rVV10 predicts that OsS₂Cl₁₂ (C2/m) (using the OsS₂Br₁₂ cell parameters) has a mean nearest-neighbour distance of 2.220 Å and an average distance from the Cl site to the atoms in its nearest-neighbour shell of 2.232 Å.
r2SCAN meta-GGA gives PbSi₃C₂Ge₂ (P-4m2) (using the SnSi₃C₂Ge₂ cell parameters) a mean nearest-neighbour distance of 2.170 Å and a ⟨d⟩ from the Pb site to its 8 NNs of 3.156 Å.
HSE06 hybrid DFT predicts that CuAuBi₂Te₆ (Cm) (uniaxially strained by +2.4% along [001], zero transverse strain) has a mean nearest-neighbour distance of 2.764 Å, a shortest Cu–neighbor distance in the first coordination shell of 2.632 Å and a maximum first-shell Cu–neighbour separation r_max of 2.650 Å.
r2SCAN meta-GGA gives hcp Ru (P6₃/mmc) (uniaxially strained by +1.5% along [11-20], zero transverse strain) a mean nearest-neighbour distance of 2.647 Å, a shortest Ru–neighbor distance in the first coordination shell of 2.647 Å and a maximum first-shell Ru–neighbour separation r_max of 2.749 Å.
r2SCAN meta-GGA predicts that VB₂ (R-3m) (using the CrB₂ cell parameters) has a mean nearest-neighbour distance of 1.840 Å and a ⟨d⟩ from the V site to its 10 NNs of 2.194 Å.
r2SCAN meta-GGA gives Rb2TlAs (Amm2) (on the lattice of Cs2TlAs) a mean nearest-neighbour distance of 3.305 Å and a ⟨d⟩ from the Rb site to its 15 NNs of 4.287 Å.
HSE06 hybrid DFT gives RbNaZnSe2 (C2/c) (on the lattice of RbNaZnS2) a mean nearest-neighbour distance of 2.647 Å and a ⟨d⟩ from the Se site to its 2 NNs of 2.449 Å.
HSE06 hybrid DFT gives AlSe2 (P1) (on the lattice of GaSe2) a mean nearest-neighbour distance of 2.356 Å and a ⟨d⟩ from the Al site to its 4 NNs of 2.417 Å.
r2SCAN+D3(BJ) gives 1T-PtSe2 (P-3m1) (+1.8% shear strain between [1-100] and [11-20]) a mean nearest-neighbour distance of 2.507 Å, a shortest Se–neighbor distance in the first coordination shell of 2.507 Å and a maximum first-shell Se–neighbour separation r_max of 2.521 Å.
r2SCAN meta-GGA predicts that Ti₃Nb (Pmmn) (under +1.5% shear between [100] and [010]) has a mean nearest-neighbour distance of 2.759 Å, a shortest Ti–neighbor distance in the first coordination shell of 2.748 Å and a maximum first-shell Ti–neighbour separation r_max of 3.048 Å.
r2SCAN+D3(BJ) predicts that MoSe₂ (P-3m1) (using the NbSe₂ cell parameters) has a mean nearest-neighbour distance of 2.567 Å and a ⟨d⟩ from the Mo site to its 6 NNs of 2.567 Å.
HSE06 hybrid DFT gives phenacite-type Ge₃N₄ (under +1.2% shear between [1-100] and [11-20]) a mean nearest-neighbour distance of 1.830 Å, a shortest Ge–neighbor distance in the first coordination shell of 1.827 Å and a maximum first-shell Ge–neighbour separation r_max of 1.842 Å.
DFT (PBEsol) predicts that MnAu₄Cd₃ (I4/mmm) (using the MnAu₄Zn₃ cell parameters) has a mean nearest-neighbour distance of 2.695 Å and an average distance from the Cd site to the atoms in its nearest-neighbour shell of 2.861 Å.
r2SCAN meta-GGA gives Sr₂CaGa₂As₄ (C2/m) (using the Sr₂CaIn₂As₄ cell parameters) a mean nearest-neighbour distance of 2.714 Å and a ⟨d⟩ from the Ga site to its 4 NNs of 2.576 Å.
r2SCAN meta-GGA gives BaLaFeTaO6 (Cm) (remark: doubtful) a mean nearest-neighbour distance of 2.110 Å, a cell length a of 9.872 Å, a unit cell dimension b of 5.730 Å and a unit-cell parameter c of 5.765 Å.
HSE06 hybrid DFT predicts that LN-type ZnSnO₃ ((11-20) in-plane biaxial strain of +1.5%, no out-of-plane cell relaxation) has a mean nearest-neighbour distance of 2.026 Å, a shortest O–neighbor distance in the first coordination shell of 2.015 Å and a maximum first-shell O–neighbour separation r_max of 2.384 Å.